Simulation summary

Formula, Space group, System, Functional, Remark, Result
S_O near the a-HfO2/monolayer MoS2 interface, -, "site in the amorphous HfO2 film, 1.4 Å off interface 2, CN = 3 (Hf)", r²SCAN+rVV10, one site in one model; includes a wider rearrangement of the stack; not converged with the cell's size; an unsure charge correction; its depth differs with its charge; the same calculation in HSE06 missed its lab check, U_eff (q = +5) -0.70 eV
"AlN(0001), with three F for every four top Al atoms", -, "surface Al atom (bonded to 3 N and F; 1.8 Å below the adsorbate-free surface's top heavy atom) beside intact adsorbed CO, coverage 1.00 per nm²", r²SCAN+rVV10, the slab has an unscreened polarization field; a bond of the surface opens, shortest Al–N bond 1.86 Å; max. Al-N bond distance 1.94 Å; Al-F bond distance 1.93 Å
initially unpassivated GaAs(110) with fluorine adsorbed to an areal density of 11.8 atoms/nm², -, A = 1.35 nm² per surface cell, RPBE//r²SCAN+rVV10, "a rebuilt layer, which a real surface needn't reach; r2SCAN+rVV10 missed its lab check on level shifts", "vacuum level shift relative to the unmodified surface, referenced to the electrostatic potential deep in the slab 1.70 eV"
HfSiO4, I41/amd, "F_O–Al_Si center, charge -1, spin 1/2, about Cs symmetry, nucleus: Al with 3 O at 1.70 Å and 1 F at 1.74 Å, part of the defect, 3.84 Å from the atom with the most spin", r²SCAN on HSE06 geometries, this charge is never the stable one; the isotropic part lacks core polarization, isotropic ²⁷Al HFCC 0.05 MHz; b(²⁷Al) = (A∥ − A_iso)/2 0.22 MHz